First-principles data

trigonal W₂Mg₃Cl₁₂ (space group P-31m); r2SCAN+rVV10; heat of formation -1.61 eV/atom
monoclinic SbSF (space group P2₁); r2SCAN+D4; heat of formation -1.23 eV/atom
Pb2O3 (space group Pmn21); r2SCAN+rVV10; heat of formation -1.08 eV/atom; vs measured: Pb2O3 (P21/c): formation enthalpy -491.7 kJ/mol (298 K)
trigonal Cd₂PbSe₄ (space group P-3m1); r2SCAN meta-GGA; heat of formation -0.43 eV/atom